transition-state theory on PBEsol with r²SCAN+rVV10's prefactor run on a single Cr adatom on Si(100)-(2×1), with one H on each dimer atom (remark: the same calculation in r2SCAN+rVV10 missed its lab check on barriers; the adatom is metastable, as it's lower once it enters or rearranges the surface; it lies within the top layers, so is no ordinary adatom; assumes that the spin changes freely along the path) finished: rate constant k_hop(25 °C) per path, easiest direction = 0.15 s⁻¹, rate constant k_hop(100 °C) per path, easiest direction = 75 s⁻¹, rate constant k_hop(250 °C) per path, easiest direction = 92000 s⁻¹, rate constant k_hop(400 °C) per path, easiest direction = 4.7e+06 s⁻¹
PBEsol on HSE06 geometries run on GaN (gallium mononitride), N–Sc defect pair (Nᵢ–Sc(Ga)), charge +2, spin 1/2, about Cs symmetry, nucleus: Ga with 3 N at 1.87 Å, 2.56 Å from the atom with the most spin (remark: the isotropic part lacks core polarization) finished: isotropic hf interaction constant a of ⁶⁹Ga = 3.99 MHz, b(⁶⁹Ga) (axial hf term, A∥ = a + 2b) = 0.31 MHz
TASK on r²SCAN geometries run on P63mc 4H-SiC with 1.56% substitution of C by Mg (7.6×10²⁰ cm⁻³), periodic array of neutral dopants, site beside 4 Si (hexagonal), at the undoped r2SCAN lattice, site symmetry m, no spin-orbit coupling (remark: not checked against measurements; another form is close in energy, and other methods may prefer it) finished: band velocity relative to the undoped band's, corrected for the dopant array's band folding, valence band, at the level one hole per dopant would reach = 0.83, Bloch character retained by the unfolded valence band at the energy to which one hole per dopant would empty it = 78 %, atom-projected Mg fraction of the valence band at EF for a hole density equal to the dopant density = 0.5 %, undoped-host share of the valence band on the replaced atom at the Fermi level for one hole per dopant = 1.2 %
r²SCAN+rVV10 run on hydroxylated α-Al₂O₃(0001) slab carrying 15.3 bridging OH groups per square nanometer of surface, surface O atom (bonded to H, and to Mo of the adsorbate; donating an H bond to O; 0.9 Å above the adsorbate-free surface's top heavy atom) beside reacted MoCl5 (turned into Cl5HMoO (with OH from the slab, with no bond to the surface)), coverage 0.73 per nm² (remark: other products may be lower) finished: O–H bond length = 1.04 Å, O–Mo bond length to the adsorbate = 1.90 Å, r(H···O) as hydrogen-bond donor = 1.56 Å